Within LDA, K₄Cl₃Br [Pmmm] ((010) biaxial strain, ε∥ = +2.4%, ε⊥ = 0) is found to have a direction-averaged hole mass mh (harmonic mean) of 0.972 m₀, a strain energy per atom of 4.950 meV per atom and an average in-plane stress (tensile positive) of 1.333 GPa.
Within PBE, InAlSb₂ [Cm] (ε_[001] = -2%, uniaxial) is found to have a direction-averaged hole mass mh (harmonic mean) of 0.129 m₀.
marcasite-type ruthenium diarsenide [Pnnm] (ε_[010] = -0.75%, uniaxial) was studied in r2SCAN (remark: doubtful), where its direction-averaged hole mass mh (harmonic mean) equals 0.298 m₀.
Rb₂ZnSeSO₆ [R3̄m] was studied in PBEsol (remark: doubtful), where its direction-averaged hole mass mh (harmonic mean) equals 8.302 m₀.
Within PBE, Ge₃Si₃N₈ [C2] (at the lattice parameters of Zr₃Si₃N₈) (remark: doubtful) is found to have a direction-averaged hole mass mh (harmonic mean) of 1.448 m₀.
Within PBE, 4H-carborundum is found to have a direction-averaged hole mass mh (harmonic mean) of 0.611 m₀. Experimentally, it has a hole mass of 1 m_e (4H, density-of-states).
Within PBEsol, Ba₂TiSnO₆ [Amm2] (ε_[100] = +2.4%, uniaxial) (remark: doubtful) is found to have a direction-averaged hole mass mh (harmonic mean) of 1.099 m₀.
Within PBEsol, Mg₂ZnCdO₄ [P4̄m2] (ε_[110] = +2%, uniaxial) (remark: doubtful) is found to have a direction-averaged hole mass mh (harmonic mean) of 0.687 m₀.